HfTeS₄ (No. 12) was studied in LDA, where its formation energy equals -0.87 eV/atom.
Cr2SiMoC4 (P3m1) was studied in LAK (remark: doubtful: it includes the strain energy of another functional's geometry), where its formation energy equals 0.34 eV/atom.